Calculated properties

At the r²SCAN level, an O atom (bonded to 2 In and 1 Zn; 3.88 Å from the defect) at an O vacancy (charge +2; the missing O was bonded to 3 In and 1 Zn; nearest metals In at 2.2 Å, In at 2.4 Å, Zn at 2.7 Å, In at 2.7 Å and Zn at 2.9 Å) in amorphous In-Ga-Zn oxide (In:Ga:Zn = 3:1:1) (remark: not checked against measurements; a learned potential made the glass; without the cell's charged background, about 0.2 eV higher per unit of positive charge; with the core hole its sign may differ) shows an initial-state oxygen 1s core-electron binding energy minus its mean value in the film without defects of 0.55 eV and an initial-state oxygen 1s core-electron binding energy minus that of the same atom without the defect of 0.22 eV.

According to HSE, the (V<sub>O</sub> + La<sub>Zr</sub>) complex in zirconium silicate in I4<sub>1</sub>/amd, tetragonal (charge -2, spin 1/2, about Cs symmetry, nucleus: Zr with 7 O at 2.13 to 2.32 Å, with the most spin) (remark: not checked against measurements) has a ⁹¹Zr nuclear quadrupole coupling constant (NQCC) of 23.2 MHz and an electric field gradient asymmetry parameter of 0.26.

At the r2SCAN+rVV10 level, O-covered ZrN(100) at a coverage of 19.1 O atoms/nm², starting from the clean surface (0.84 nm² slab cell) (remark: a rebuilt layer, which a real surface needn't reach; the slab may be too thin) shows a mean Bader charge of lifted surface Zr bonded to 5 O from the added atoms, before modification of 1.99 e, a Bader charge after modification (mean), lifted surface Zr bonded to 5 added O of 2.54 e, an avg. Zr–N backbond length, pre-modification (only bonds left intact, raised surface Zr with 5 added O attached) of 2.293 angstrom and a mean bond length after surface treatment for the retained back bonds to nitrogen of a lifted surface zirconium atom binding 5 added O of 2.138 angstrom.

At the DD-r2SCAN level, the (Ta<sub>Hf</sub> + Lu<sub>Hf</sub>) complex in m-hafnium oxide (most stable geometry for each charge state) (remark: the supercell may bias an open shell's anisotropy; not checked against measurements) shows a lowest principal elastic dipole moment at charge -1 and E<sub>F</sub> = E<sub>v</sub> (positive sign: defect expands the lattice) of 2.9 eV, an intermediate principal double-force moment of the defect (elastic dipole, positive = expansive), charge -1, Fermi level at the top of the valence band of 3.6 eV and a maximum eigenvalue of the elastic dipole tensor P<sub>ij</sub> for q = -1 and E<sub>F</sub> = E<sub>VBM</sub> (positive = expansive) of 8.3 eV.

According to RPBE//r2SCAN+rVV10, the reaction OH* + EtOH → OEt* + H2O (surface group's replacement) on hydroxylated wurtzite ZnO(0001) with 5.6×10¹⁴ cm⁻² bridging OH groups (in-plane supercell area 1.08 nm²) (remark: not checked against measurements; the polar slab has an unscreened field) has an energy change from the separated reactants to the separated products, at the energetically preferred site found of 0.10 eV.

At the RPBE//r2SCAN+rVV10 level, the reaction Si* + H(Me2amd)(g) → Si(Me2amd)* + H* (on O) (Me2amd = N,N'-dimethylacetamidinate) at a top Si atom (originally bonded to 4 O) on a-SiO<sub>2</sub>, 1.4 free OH per square nanometre (1.45 nm² slab cell) (remark: not checked against measurements; another Si also takes a fifth neighbour, which the equation doesn't show; one patch of a glass that a learned potential made; the site is in a strained three-membered ring; the surface is metastable, as it has a lower form) shows a reaction energy of ligand uptake of 0.01 eV.

At the r2SCAN+rVV10 level, the reaction WCl4* → WCl3* + Cl* (further dissociation; following WCl5 → WCl4* + Cl*; the grafted W is bonded to four Al of the surface) on adsorbate-free Al(111) (in-plane supercell area 1.10 nm²) shows a ZPE correction to the reaction energy of -0.02 eV.

At the r2SCAN ΔSCF level, a Zn atom (with a share of the trapped electrons; neighbours O at 1.91 and 2.03 Å; nearest metal Zn at 2.34 Å; 2.6 Å from the defect) at interstitial H (charge -1; as a hydroxyl; nearest metals Zn at 2.3 Å, Zn at 2.3 Å, Zn at 2.6 Å, In at 2.6 Å and In at 2.6 Å) in indium zinc oxide (amorphous, 1 In per 5 Zn) (remark: not checked against measurements; a learned potential made the glass; metals trap two of the electrons, and in HSE06 such forms are almost never as stable as charge +1; without the cell's charged background, about 0.2 eV higher per unit of positive charge) shows a ΔE<sub>B</sub>(Zn 2p) with respect to the pristine-film Zn average of 0.66 eV.